Computed values

| Crystal | Case | Functional | Remark | Thermochemical threshold energy at 0 K [eV] |
|---|---|---|---|---|
| dissociative electron attachment to gas-phase ReBr yielding Br⁻ and Re | - | ωB97M-V//ωB97X-D3(BJ) | not checked against measurements; a ground state's spin is unsure | -0.91 |
| the gas-phase dissociative electron attachment e⁻ + CHF2O → CHF2⁻ + O | parent molecule: difluoromethoxy radical | PBE0-D3(BJ)//ωB97X-D3(BJ) | not checked against measurements | 3.78 |
| dissociative electron attachment to gas-phase ZrH3Cl yielding Cl⁻ and ZrH3 | - | CCSD(T)//ωB97X-D3(BJ) | not checked against measurements | 1.77 |
| dipolar dissociation (DD) channel e + Zr(SiCl3)Cl3 → Cl⁻ + [Zr(SiCl3)Cl2]⁺ + e (gas phase, rearranged cation) | - | B2GP-PLYP-D3(BJ)//ωB97X-D3(BJ) | not checked against measurements | 7.86 |
| gas-phase dissociative ionization e⁻ + GaMe3(CO) → GaMe3⁺ + CO + 2 e⁻ | - | r²SCAN-D4//ωB97X-D3(BJ) | not checked against measurements | 8.55 |
| gas-phase dissociative electron attachment e⁻ + MoO(NMe2)2 → Mo(NMe2)2⁻ + O | - | PBE0-D3(BJ)//ωB97X-D3(BJ) | not checked against measurements | 6.11 |
| reaction RhF(NH2)(g) + e⁻ → RhF⁺(g) + NH2(g) + 2e⁻ | - | PBE0-D3(BJ)//ωB97X-D3(BJ) | not checked against measurements; a ground state's spin is unsure | 11.93 |
| gas-phase dissociative ionization e⁻ + Si(NH2)(NMe2) → Si(NH2) + NMe2⁺ + 2 e⁻ | - | B2GP-PLYP-D3(BJ)//ωB97X-D3(BJ) | not checked against measurements; a ground state's spin is unsure; the ion is taken intact, though it has a lower isomer | 12.55 |
| the gas-phase dissociative ionization e⁻ + Fe(OAc)2 → Fe(OAc) + OAc⁺ (rearranged) + 2 e⁻ | - | PBE0-D3(BJ)//ωB97X-D3(BJ) | not checked against measurements; a ground state's spin is unsure | 12.55 |
| dissociative electron attachment to gas-phase BH(OH)2 yielding H⁻ and B(OH)2 | - | CCSD(T)//ωB97X-D3(BJ) | not checked against measurements | 3.80 |
| gas-phase dissociative electron attachment e⁻ + As(vinyl) → As⁻ + C2H3 | - | r²SCAN-D4//ωB97X-D3(BJ) | not checked against measurements | 2.01 |
| ionizing collision of an electron with a free ZnH(NH2) molecule producing Zn(NH2) + H⁺ + 2e | - | ωB97M-V//ωB97X-D3(BJ) | not checked against measurements | 16.97 |
| the gas-phase dissociative electron attachment e⁻ + PdCl2 → PdCl⁻ + Cl | - | B2GP-PLYP-D3(BJ)//ωB97X-D3(BJ) | not checked against measurements | -0.01 |
| DEA reaction of an isolated Mo(PF3) molecule yielding Mo⁻ and neutral PF3 | - | r²SCAN-D4//ωB97X-D3(BJ) | not checked against measurements; a ground state's spin is unsure | -0.14 |
| the gas-phase dissociative electron attachment e⁻ + GaF(OH)2 → Ga(OH)2 + F⁻ | - | B2GP-PLYP-D3(BJ)//ωB97X-D3(BJ) | not checked against measurements | 2.00 |
| gas-phase dissociative electron attachment e⁻ + iBu → C3H6 + CH3⁻ | parent molecule: isobutyl radical | r²SCAN-D4//ωB97X-D3(BJ) | not checked against measurements | 1.08 |
| the gas-phase dissociative ionization e⁻ + ZnMeBr → ZnMe + Br⁺ + 2 e⁻ | - | B2GP-PLYP-D3(BJ)//ωB97X-D3(BJ) | not checked against measurements | 15.75 |
| the gas-phase ion-pair formation e⁻ + ScS → Sc⁺ + S⁻ + e⁻ | - | r²SCAN-D4//ωB97X-D3(BJ) | not checked against measurements; an electronic state is unsure | 9.33 |
| ion-pair process e⁻ + W(CO)2(N2) → [W(CO)(N2)]⁻ + [CO]⁺ + e⁻ (gas phase) | - | ωB97M-V//ωB97X-D3(BJ) | not checked against measurements; spin-contaminated | 15.20 |
| gas-phase dissociative electron attachment e⁻ + BCl2(Me-amd) → BCl(Me-amd)⁻ + Cl | Me-amd: N,N'-dimethylacetamidinato | ωB97M-V//ωB97X-D3(BJ) | not checked against measurements | 3.99 |
| dissociative electron capture by gaseous NbCl4 to give NbCl3⁻ and atomic chlorine | - | PBE0-D3(BJ)//ωB97X-D3(BJ) | not checked against measurements | 2.01 |
| capture of a free electron by vapor-phase Hf(NCO)4 with dissociation to Hf(NCO)3⁻ + NCO | - | B2GP-PLYP-D3(BJ)//ωB97X-D3(BJ) | not checked against measurements | 4.27 |
| gas-phase dissociative ionization e⁻ + Zr(OMe)2 → Zr(OMe)⁺ + OCH3 + 2 e⁻ | - | B2GP-PLYP-D3(BJ)//ωB97X-D3(BJ) | not checked against measurements; a ground state's spin is unsure | 10.87 |
| dissociative electron capture by gaseous MoClBr4 to give MoClBr3⁻ and atomic bromine | - | r²SCAN-D4//ωB97X-D3(BJ) | not checked against measurements | -1.18 |